BLYP run on GaV₂C (R3̄m), (112̄0) surface, thickness t = 8.7 Å finished: density of states N(E) averaged over approximately EF ± 0.2 eV = 0.710 states/eV per atom
GGA-PBEsol run on CoZr₃Si₃ (C2/m), Mo incorporated on the Zr sublattice (7-fold site), 1-in-18 replacement finished: substitution energy = 1.77 eV
HSE06 hybrid DFT run on Cu₂Ni₃Co (P4mm), (110) surface, thickness t = 5.2 Å (remark: doubtful: the cells may be in different spin or electronic states, so their differences needn't come from the stated change) finished: maximum site-projected spin moment = 1.920 μB
HSE12s run on MgAl11N8As4 (P3m1), far pair (remark: doubtful: it includes the strain energy of another functional's geometry) finished: defect pairing energy (negative when pairing is favourable) = -0.051 eV
r2SCAN meta-GGA run on ScYLa₂O₆ (P6̄m2) finished: atomic volume = 19.7 A^3/atom
SevenNet-l3i5 (machine-learned potential) run on Al₄InN₂P₃ (R3m), (112̄0) surface, thickness t = 3.6 Å finished: surface energy per unit area = 0.47 J m⁻²
GGA-PBEsol run on Ta4W2Mo3 (P-3m1), (10-10) surface, 7.8 Å film finished: workfunction = 4.12 eV
GGA-PBEsol run on PtRh₂Zr₅ (Fmmm), Ag incorporated on the Rh sublattice, 1-in-8 replacement finished: density of states N(E) averaged over approximately EF ± 0.4 eV = 1.096 states/eV per atom
vdW-DF2 run on Cu₈AgPt₃ (C2/m), (001) surface, thickness t = 19.2 Å finished: density of states N(E) averaged over approximately EF ± 0.2 eV = 0.323 states/eV per atom
r2SCAN+D3(BJ)-ATM+SOC run on Zn₆CuHf₂ (P3̄m1), (101̄0) surface, thickness t = 9.2 Å finished: computed bandgap energy = 0.00 eV
DFT-LDA run on Ga5AlP4As2 (Cm), (010) surface, 17.5 Å film finished: ionization potential (IP) = 5.42 eV
PET-MAD-S 1.6 (machine-learned potential) run on InAg₂ (Pnma), (010) surface, thickness t = 6.3 Å finished: surface energy per unit area = 0.82 J m⁻²
HSE06 hybrid DFT run on ordered PbS₀.₆₂₅Se₀.₃₇₅ (Cm), Sb incorporated on the Se sublattice (site 3 of 3), dopant: Sb, 16.7% (remark: doubtful) finished: net magnetic moment of the simulation cell (spin only) = 0.000 μB, maximum site-projected spin moment = 0.000 μB
HSE06 hybrid DFT run on Mo₂TiSi₂C₅ (P3m1) finished: density of states N(E) averaged over approximately EF ± 0.4 eV = 0.351 states/eV per atom
AM05 run on Zr4PtGa (P4/mcc), (101) surface, 4.2 Å film (remark: doubtful: it includes the strain energy of another functional's geometry) finished: surface energy per unit area = 1.95 J m⁻²
r2SCAN meta-GGA run on Cu₂AuY₃Mg₃ (P6̄2m), (101̄0) surface, thickness t = 12.8 Å finished: density of states N(E) averaged over approximately EF ± 0.2 eV = 0.857 states/eV per atom